Computed values

Within DFT-HSE06, a Ge dangling bond (backed by three Ge) with added OH near the SiO₂/Ge(001) interface (in the germanium, 1.0 Å away from interface 2) (remark: one site in one model; the site was built around H, so may be tight; a lower structure may be missing; its depth differs with its charge; not checked against measurements) is found to have a passivation reaction energy (negative if exothermic) exchanging atoms with O₂ molecules and H₂ molecules at a Fermi level at mid-gap of Ge of -2.76 eV and a passivation energy with H₂O, releasing 1/2 H₂ (negative if exothermic, Fermi level at Ge midgap) of -0.14 eV.